Calculated properties

3R-indium monoselenide, interstitial N (N_{i}) by r2SCAN+rVV10 -> Bader charge of the N atom in charge state 0 -1.09 e, Bader charge of the N atom in charge state -1 -1.49 e
2H-molybdenum diselenide [P63/mmc], interstitial N (N_{i}) by r2SCAN+rVV10 -> Bader charge of the N atom in charge state +1 -1.26 e, Bader charge of the N atom in charge state 0 -1.27 e, Bader charge of the N atom in charge state -1 -1.27 e
beta-gallium(III) oxide [C2/m], interstitial N (N_{i}) by DFT-r2SCAN -> Bader charge of the N atom in charge state +3 0.52 e, Bader charge of the N atom in charge state +2 0.30 e, Bader charge of the N atom in charge state +1 -0.20 e, Bader charge of the N atom in charge state 0 -0.55 e, Bader charge of the N atom in charge state -1 -0.98 e
monoclinic ZrO2 [P21/c], N on O's site, on the 4e site with 3 Zr + 1 O neighbours at a mean 2.21 Å by DFT-r2SCAN -> Bader charge of the N atom in charge state +5 0.38 e, Bader charge of the N atom in charge state +4 0.06 e, Bader charge of the N atom in charge state +2 -0.54 e, Bader charge of the N atom in charge state 0 -1.23 e, Bader charge of the N atom in charge state -1 -1.61 e
2H-molybdenum disulphide, substitutional N impurity at the S site (N_{S}) by r2SCAN+rVV10 -> Bader charge of the N atom in charge state 0 -1.13 e, Bader charge of the N atom in charge state -1 -1.17 e
N interstitial in an electrode/dielectric/electrode stack of amorphous HfO2 between Ti3AlC(001), 7.2×10¹³ defects/cm² in the electrode's outermost atomic layer at interface 1 by DFT-PBEsol (remark: one site in one model) -> net Bader charge of the N atom -2.06 e
rutile SnO2 [P42/mnm], N on O's site by DFT-r2SCAN -> Bader charge of the N atom in charge state 0 -1.14 e, Bader charge of the N atom in charge state -1 -1.62 e
an adatom of N on free-standing monolayer 1T-SnS2 by DFT-HSE06 (remark: the same atoms are lower as another defect; such sites, shapes and spins missed their lab check) -> Bader charge of the N atom in charge state +1 -1.29 e, total spin magnetisation (q = 0) 1 μB, d(N–S) to the nearest neighbour at q = 0 1.57 Å, out-of-plane height of N above the monolayer's outer atomic plane in the 0 charge state 0.41 Å, Bader charge of the N atom in charge state 0 -1.23 e, total spin magnetisation (q = -1) 0.0 μB
tetragonal perovskite PTO, substitutional N impurity at the O site (N_{O}), 2c site, 2-fold coordinated by titanium, average site–Ti distance 1.97 Å by DFT-r2SCAN -> Bader charge of the N atom in charge state +2 -0.52 e, Bader charge of the N atom in charge state -1 -1.51 e